DFT results

We ran PET-OMAD-S+D3(BJ) (machine-learned potential) on Hf2ZrS4Se2 in C2/m and found that its G_VRH is 31.56 GPa and its isotropic Young's modulus in the Voigt–Reuss–Hill (VRH) scheme is 76.68 GPa.